DFT results

MoWS₂Se₂ (space group P3m1), shear strain of +2.4% between the [112̄0] and [0001] directions by SevenNet-l3i5+D3(BJ) (machine-learned potential) => energy difference ΔE with respect to the unstrained lattice 0.291 meV/atom, shear stress τ 0.199 GPa
CuAu-ordered GaInSb₂, (001) in-plane biaxial strain of -0.5% by DFT-LDA => energy difference ΔE with respect to the unstrained lattice 0.492 meV/atom, mean in-plane stress (negative in compression) -0.379 GPa
Ga₃InCu₄O₈ (space group P3̄m1), (101̄0) plane strained biaxially by +2%, remaining dimensions unchanged by SevenNet-l3i5 (machine-learned potential) => energy difference ΔE with respect to the unstrained lattice 11.87 meV/atom, mean in-plane stress (negative in compression) 7.495 GPa
SnZn₂GeO₆ (space group R3), (0001) in-plane biaxial strain of -1.2% by PET-OMat-S (machine-learned potential) => energy difference ΔE with respect to the unstrained lattice 3.537 meV/atom, mean in-plane stress (negative in compression) -4.314 GPa
alpha-quartz SiO₂ (space group P3₂21), uniaxial [11̄00] strain of +3%, laterally clamped by GGA-PBEsol => energy difference ΔE with respect to the unstrained lattice 2.185 meV/atom, σ (uniaxial, tension positive) 2.316 GPa
ScGe2SbS5, sheet, -1% uniaxial strain along a shortest lattice vector by GGA-PBE => energy difference ΔE with respect to the unstrained lattice -0.789 meV/atom, 2D uniaxial stress σ (positive in tension) -0.840 N/m
21R-SiC, shear strain of +4.5% between the [0001] and [11̄00] directions by PET-OMAD-S (machine-learned potential) => energy difference ΔE with respect to the unstrained lattice 10.08 meV/atom, shear stress τ 6.924 GPa
ZrHf₃O₈ (space group Pmm2), ε_[001] = +0.5%, uniaxial by PET-MAD-S 1.6 (machine-learned potential) => energy difference ΔE with respect to the unstrained lattice 0.282 meV/atom, σ (uniaxial, tension positive) 1.553 GPa
CSi₅N₈ (space group I4̄), ε_[001] = -0.5%, uniaxial by GGA-PBEsol => energy difference ΔE with respect to the unstrained lattice 0.201 meV/atom, σ (uniaxial, tension positive) -1.398 GPa
AgLi₂Sb (space group Cmcm), (001) in-plane biaxial strain of +2.4% by DFT-LDA => energy difference ΔE with respect to the unstrained lattice 4.771 meV/atom, mean in-plane stress (negative in compression) 1.606 GPa
theta-CuAl₂, (001) in-plane biaxial strain of +2% by GGA-PBEsol => energy difference ΔE with respect to the unstrained lattice 7.133 meV/atom, mean in-plane stress (negative in compression) 4.037 GPa
vacancy-ordered double perovskite SnCs₂Cl₆, (001) plane strained biaxially by +1.5%, remaining dimensions unchanged by r²SCAN => energy difference ΔE with respect to the unstrained lattice 0.551 meV/atom, mean in-plane stress (negative in compression) 0.378 GPa
cubic perovskite AlLaO₃, uniaxial [111] strain of -4.5%, laterally clamped by SevenNet-l3i5 (machine-learned potential) => energy difference ΔE with respect to the unstrained lattice 29.15 meV/atom, σ (uniaxial, tension positive) -19.46 GPa
B₂NP (space group R3m), (0001) in-plane biaxial strain of +1% by DFT-LDA => energy difference ΔE with respect to the unstrained lattice 2.765 meV/atom, mean in-plane stress (negative in compression) 5.280 GPa
SnGe2Si3N8 (space group C2), -1% biaxial strain in the (001) plane by SevenNet-l3i5 (machine-learned potential) => energy difference ΔE with respect to the unstrained lattice 2.866 meV/atom, mean in-plane stress (negative in compression) -4.089 GPa
MgScAlO4 (space group R3m), +0.5% biaxial strain in the (0001) plane by rigid-ion Morse (force field) => energy difference ΔE with respect to the unstrained lattice 0.479 meV/atom, mean in-plane stress (negative in compression) 1.422 GPa
WTa₂CN₂ (space group Amm2), ε_[010] = -1.5%, uniaxial by PET-OMAD-S (machine-learned potential) => energy difference ΔE with respect to the unstrained lattice 3.209 meV/atom, σ (uniaxial, tension positive) -6.148 GPa
ZnCdO₂ (space group P3m1), (0001) in-plane biaxial strain of -2.4% by GGA-PBE => energy difference ΔE with respect to the unstrained lattice 8.252 meV/atom, mean in-plane stress (negative in compression) -3.810 GPa
CrMoN2 (space group P3m1), -1% biaxial strain in the (0001) plane by PET-OMat-S (machine-learned potential) => energy difference ΔE with respect to the unstrained lattice 3.590 meV/atom, mean in-plane stress (negative in compression) -6.505 GPa
AlGaIn₂Se₆ (space group R3), ε_[0001] = +3%, uniaxial by CHGNet 0.3.0 (machine-learned potential) => energy difference ΔE with respect to the unstrained lattice 1.675 meV/atom, σ (uniaxial, tension positive) 0.743 GPa
Cs₂ClBr (space group C2/m), (001) in-plane biaxial strain of +0.8% by GGA-PBE => energy difference ΔE with respect to the unstrained lattice 0.286 meV/atom, mean in-plane stress (negative in compression) 0.157 GPa
CdZn₃Mg₂O₆ (space group Cm), ε_[010] = -1.5%, uniaxial by SevenNet-0+D3(BJ) (machine-learned potential) => energy difference ΔE with respect to the unstrained lattice 0.922 meV/atom, σ (uniaxial, tension positive) -1.548 GPa
Ru2IrNi (space group Pmm2), +1.5% uniaxial strain along [100] by PET-OMat-S (machine-learned potential) => energy difference ΔE with respect to the unstrained lattice 3.138 meV/atom, σ (uniaxial, tension positive) 4.905 GPa
Sn₂GeSe₃ (space group P3̄m1), (101̄0) in-plane biaxial strain of +3% by GGA-PBE => energy difference ΔE with respect to the unstrained lattice 13.38 meV/atom, mean in-plane stress (negative in compression) 2.617 GPa